Compound	Space group	Functional	Remark	Energy of mixing from ZrSnS4 and HfSnS4 in the Imma structure [meV/atom]
monoclinic HfZrSn2S8	C2/m, No. 12	optB88-vdW	doubtful: it includes the strain energy of another functional's geometry	0.031